monoclinic Pb6Se3TeS2 [C2/m, #12] / mBJ / direction-averaged hole mass m_h (harmonic mean) 0.165 m₀
tetragonal Sr3Sc2O6 [I4/mmm, #139] / PBEsol / direction-averaged hole mass m_h (harmonic mean) 1.257 m₀ / arithmetic mean of the Voigt and Reuss shear moduli 52.70 GPa / Young's modulus (Voigt–Reuss–Hill average) 136.6 GPa / elastic stiffness constant C11 172.2 GPa / elastic stiffness constant C12 110.5 GPa
hexagonal K6AgAuO2 [P-6m2, #187] / LAK (remark: doubtful) / direction-averaged hole mass m_h (harmonic mean) 4.149 m₀
CdZn3Se3Te [Cm] / r2SCAN (remark: doubtful) / direction-averaged hole mass m_h (harmonic mean) 0.320 m₀